Simulation summary

When CaFe2Si2N (I4/mmm) is calculated with r2SCAN meta-GGA, the net spin moment is 0.55 μB per atom.
When TiCu3Al2 (P4/mmm) is calculated with HSE06 hybrid DFT, the net spin moment is 0.15 μB per atom.
We ran mBEEF on Fe3Mn2 (Fmmm, #69) and found that its net spin moment is 1.78 μB per atom.
We ran MGGAC on La4Ni3O8 (I4/mmm) and found that its net spin moment is 0.14 μB per atom.